{"compound": "Na3NpO4(OH)2", "space_group": "Fdd2", "method": "r2SCAN + SOC", "remark": "The undoped crystal's own electrons and holes change the coefficient by 10 μV/K or more up to 10¹⁸ per cm³ at 900 K, and the second set's often at heavier doping and lower temperature too. Those values hang on the gap, and on giving electrons and holes the same relaxation time. r2SCAN usually makes a gap too narrow. HSE06 gives these bands a gap of 3.14 eV; The holes are so heavy that they may hop rather than move in bands, which the calculation assumes", "undoped Seebeck coefficient (900 K) [μV/K]": 784}